- ordered Sc$_{0.25}$In$_{0.5}$Ga$_{0.25}$N in Cm, No. 8, (010) surface, 8.0 Å film: MACE-MPA-0 (machine-learned potential) surface energy σ 1.46 J/m2
- Hf$_{4}$FeGa in P4/mcc, No. 124, (101) surface, 8.3 Å film: GGA-PBEsol surface energy σ 2.07 J/m2
- Rb2NaRuF6 in Fm-3m, (110) surface, 9.0 Å film: r²SCAN+D3(BJ) (remark: doubtful: the reference from which the result counts may be unsound) surface energy σ 0.49 J/m2
- ordered AgTe$_{0.5}$SSe$_{0.5}$ in Cmc2$_{1}$, No. 36, (010) surface, 12.6 Å film: LDA (remark: doubtful: it includes the strain energy of another functional's geometry) surface energy σ 0.07 J/m2